DFT results

At the DFT (r2SCAN) level, the (11-21) face of Ni<sub>6</sub>Si<sub>2</sub>B in P-62m shows an adsorption energy of whole H2 in r2SCAN of -0.65 eV. At the r2SCAN level, NbN metal gate on 1.4 nm of HfO<sub>2</sub> over a 0.87 nm SiO<sub>2</sub> interfacial layer (3 N introduced into the oxygen plane, 4 Hf into the contact plane, 1 B into the second plane) shows a threshold voltage of -0.688 V, a channel charge of 21.5 10¹²/cm² and an effective work function of 3.52 eV. At the r2SCAN+rVV10 level, the (0001) surface of Pb2SnO6 in P-31m shows a surface energy of 0.18 J/m2. At the DFT (r2SCAN) level, CeTh<sub>2</sub>O<sub>6</sub> in I4/mmm shows an energy of formation of -4.03 eV/atom.